Computed values

Task: estimate the DFT-r2SCAN result for AgAu5Sb (P4/mmm).
Answer: N(E) within ~0.4 eV of E_F 0.384 states/eV per atom

Task: estimate the N12 result for Ca2Au4AgGa3 (P-4m2).
Answer: N(E) within ~0.4 eV of E_F 0.408 states/eV per atom